When the initial uptake of HfCl4 after the inhibitor butanal (100 Pa; a layer with a one-molecule gap in each cell wherever it stays) on amorphous Si3N4 with NH2 and NH site densities of 4.3 and 4.3 nm⁻², respectively, vs. amorphous SiO2 with an OH site density of 4.1 nm⁻² (gas-phase precursor at a pressure of 10 Pa) is calculated with transition-state theory on ωB97M-V//r2SCAN+rVV10 (no better than guessing on published processes) (remark: r2SCAN+rVV10 missed its lab check on sticking probabilities; first steps on ideal surfaces, not a film's selectivity; one patch of a glass that a learned potential made; the slab has a lower form; this approach missed its lab check on selectivity), the log10 of the Si3N4/SiO2 uptake rate ratio at 150 °C is 0.0, the log10 of the Si3N4/SiO2 uptake rate ratio at 250 °C is 0.0 and the log10 of the Si3N4/SiO2 uptake rate ratio at 350 °C is 0.0.